First-principles data

interface between Ba(110) and Ga-terminated 211 MAX-type Ti2GaC(0001) by r2SCAN+rVV10 -> work of separation 1.85 J m⁻², interfacial work of adhesion (bounded above by 2γ of the metal) 0.80 J m⁻², Young contact angle θY 0 degrees, interfacial distance 2.26 Å
TiSi2(010) [Cmcm] on a Cs2S(100) substrate by r2SCAN+rVV10 (remark: this method failed a lab check: work of separation) -> work of separation 0.28 J m⁻²
interface between Sb(0001) and ZrO2(001) (tetragonal zirconia type) by r2SCAN+rVV10 (remark: this method failed a lab check: a work of adhesion's change between two substrates) -> work of separation 0.37 J m⁻², interfacial work of adhesion (bounded above by 2γ of the metal) 0.37 J m⁻²
TaN(10-11) [P-6m2] on a Sn2S3(001) substrate by r2SCAN+rVV10 (remark: this method failed a lab check: work of separation) -> work of separation 3.15 J m⁻²